BaPd$_2$Au$_{10}$ (Fmmm, No. 69) by DFT (r2SCAN) -> abs. cross section per particle volume (small sphere in water, 400–700 nm) 21 μm²/μm³, abs. cross section per particle volume (small sphere in water, 700–1350 nm) 5.5 μm²/μm³
Ba4Y2Cu5FeO14 (Cmmm) by r2SCAN+U -> formation energy per atom -2.21 eV atom⁻¹
KMnSbI$_6$ (P312, No. 149) by r2SCAN+U+rVV10 -> E_above_hull 37 meV per atom, density ρ 4.34 g/cm^3, spin-orbit-corrected formation energy per atom -0.776 eV atom⁻¹
ordered HgI$_{1.5}$Cl$_{0.5}$ (Pmm2, No. 25) by r2SCAN+rVV10 -> E_above_hull 26 meV per atom, cohesive energy E$_c$ 1.63 eV atom⁻¹, density ρ 6.15 g/cm^3, spin-orbit-corrected formation energy per atom -0.433 eV atom⁻¹
BiGa$_2$S$_4$ (P4/nnc, No. 126) by DFT (r2SCAN) -> shear modulus 19.9 GPa, tensile modulus 47.1 GPa, Poisson's ratio 0.18, density ρ 4.53 g/cm^3, bulk modulus 23.3 GPa, elastic anisotropy (universal index) 1.1
Ru$_4$Rh$_3$Pt$_2$ (C2/m, No. 12) by DFT (r2SCAN) -> C$_{44}$ 216 GPa, C$_{55}$ 203 GPa, C$_{66}$ 224 GPa, C$_{15}$ 6.9 GPa, C$_{25}$ 0.2 GPa, C$_{35}$ 2.3 GPa
Ba2Au3Sn4Bi (P-4m2) by DFT (r2SCAN) -> formation energy per atom -0.55 eV atom⁻¹
YPd$_6$Zn$_5$ (Cmmm, No. 65) by DFT (r2SCAN) -> NN Pd–Zn separation 2.61 angstrom, NN Y–Pd separation 2.81 angstrom
Y6AuSe5 (C2/m) by DFT (r2SCAN) -> shear modulus 43.8 GPa, tensile modulus 109 GPa, Poisson's ratio 0.25, density ρ 6.35 g/cm^3, bulk modulus 71.5 GPa, elastic anisotropy (universal index) 0.96
KCd$_4$Sb$_3$ (R$\bar{3}$m, No. 166) by r2SCAN+rVV10 -> imaginary part of the dielectric constant due to interband transitions at 3 eV 18, imaginary part of the dielectric constant due to interband transitions at 5 eV 6.4
C$_{12}$H$_8$F$_2$N$_2$ (P2$_1$/c, No. 14) by r2SCAN+rVV10 -> VB1–VB2 splitting 0.00 eV
SbSe$_2$ (C2/m, No. 12) by r2SCAN+rVV10 -> d$_{NN}$(Se–Se) 2.38 angstrom, NN Sb–Se separation 2.58 angstrom
K$_3$PmSm$_2$O$_6$ (C2/m, No. 12) by DFT (r2SCAN) -> electron effective mass for density of states calculations 1.5 m_0, N$_c$ at 300 K 4.7e+19 cm⁻³, energy difference between the first and second conduction bands 0.64 eV, m$_h$ 2.5 m_0, m*$_{DOS}$,h 5.0 m_0, effective density of states at the valence band edge at 300 K 2.8e+20 cm⁻³
YCuS2 (P21/c) by hybrid DFT (HSE06) -> computed electronic band gap 2.25 eV
Tb5Ni2In4 (Pbam) by DFT (r2SCAN) -> ħω_p 2.82 eV, r.m.s. Fermi speed 3.24 ×10⁵ m/s, ρλ 22.4 ×10⁻¹⁶ Ω m², ħω_p,min 1.79 eV, max. plasma freq. 3.86 eV, ρλ along the most favorable axis 14.0 ×10⁻¹⁶ Ω m²
Sc6SbAs5 (C2/m) by DFT (r2SCAN) -> lightness in the CIE L*a*b* color space 71, colour parameter a* 0.00, b* 1, C* value in CIELAB color space 1
MgRh$_8$ (I4/mmm, No. 139) by DFT (r2SCAN) -> volume per atom 14.0 A^3/atom
Sr3Pd4Sn7 (C2/m) by DFT (r2SCAN) -> volume per atom 24.1 A^3/atom
Zr3Ru4In (R-3m) by DFT (r2SCAN) -> shear modulus 89.1 GPa, tensile modulus 232 GPa, Poisson's ratio 0.30, density ρ 9.68 g/cm^3, bulk modulus 193 GPa, elastic anisotropy (universal index) 0.08
CsHgPd2F8 (P-1) by r2SCAN shifted to the HSE06 gap -> RI (long-wavelength limit) 2.26, high-frequency dielectric constant 5.11, refractive index at 589 nm 1.61, long-wavelength birefringence 1.330, Δn(589 nm) 0.676, photon energy hν at the 1 per micron onset of direct absorption 0.79 eV
BaCd$_2$As$_2$S$_6$ (Cmce, No. 64) by r2SCAN+rVV10 shifted to the HSE06 gap -> RI (long-wavelength limit) 2.48, high-frequency dielectric constant 6.16, refractive index at 589 nm 2.65, long-wavelength birefringence 0.118, Δn(589 nm) 0.154, photon energy hν at the 1 per micron onset of direct absorption 2.77 eV
La$_2$PdSn$_3$ (Cm, No. 8) by DFT (r2SCAN) -> formation energy per atom -0.82 eV atom⁻¹
Sr$_2$CuGe$_2$ (C2/m, No. 12) by DFT (r2SCAN) -> average atomic basin volume of strontium from Bader analysis 20.5 Å³, average atomic basin volume of copper from Bader analysis 21.5 Å³, average atomic basin volume of germanium from Bader analysis 32.2 Å³
YIn2AlS6 (C2/c) by r2SCAN+rVV10 shifted to the HSE06 gap -> RI (long-wavelength limit) 2.35, high-frequency dielectric constant 5.51, refractive index at 589 nm 2.48, long-wavelength birefringence 0.078, Δn(589 nm) 0.098, Abbe number V$_d$ 13